First-principles data

Q: What does PBEsol give for Zr on nitride planes Al·Al·Al·Al·Al·Al·Al·Al·Al·Ga·Ga·Ga on GaN at −2.4% strain, In in channel plane 3 (remark: planes in order from the GaN)?
A: The two-dimensional carrier density n2D is 21.2 10¹²/cm², the ⟨ΦB⟩ is 1.80 eV, the buckling height of the least buckled nitride plane is 0.60 Å, the 2DEG depth z_2DEG is 5.75 Å and the subband energy separation is 1.18 eV.

Task: estimate the r²SCAN result for Ca8H [Fm-3m].
Answer: net magnetization 0.00 μB per atom

Q: What does r²SCAN give for Ir2TmEr [Fm-3m] (remark: 4f moments left out; the magnetic order is undecided)?
A: The net magnetization is 0.00 μB per atom.

Task: estimate the HSE (32% exact exchange) with Kumagai-Oba charge correction result for an impurity atom of carbon in the Al16Ga32N48 lattice.
Answer: (+/−) level depth 0.322 eV, correlation energy (U) 0.443 eV and defect photoionization energy 1.55 eV

Q: What does PBEsol give for SiO2: α-quartz with 3 O added, in charge state −2, structure 596c86?
A: The ΔE vs. initial structure is -0.89 eV.

Task: estimate the RPBE result for the (20-21) surface of SrRu6P4 [P-6m2].
Answer: E_ads(N) from RPBE -1.33 eV

Task: estimate the PBEsol result for GaAs strained by +0% and capped with Al2Ga2PAs3, cation layer first.
Answer: magnitude of the barrier strain 0.817 %

Q: What does r²SCAN give for a GaAuPt2(001) slab [P4/nmm]?
A: The surface formation energy is 1.10 J/m^2.